DFT results

reaction AlH2* + CuI* → AlH2I* + Cu* on Cu(111) by rev-vdW-DF2 (remark: close to its periodic image, so may depend on the cell's size) => dTS(Cu-I), breaking bond 4.33 Å, Al–I distance in the transition state, forming bond 3.36 Å, magnitude of the imaginary frequency at the transition state in the rigid-slab approximation 33 1/cm, net charge on the adsorbate at the saddle point (Bader partitioning) 0.18 e, zero-point energy correction to the forward activation energy 0.00 eV